crystal	case	method	result
ordered W0.5Mo0.5O3	two-dimensional (2D) nanosheet, +0.75% biaxial strain in its plane	PET-MAD-S 1.6 (machine-learned potential)	energy relative to the unstrained cell 1.704 meV/atom; mean in-plane stress, positive in tension 2.083 N/m
portlandite (CaH2O2)	+3% biaxial strain in the (0001) plane	PBE+D3(BJ)	energy relative to the unstrained cell 6.883 meV/atom; mean in-plane stress, positive in tension 3.673 GPa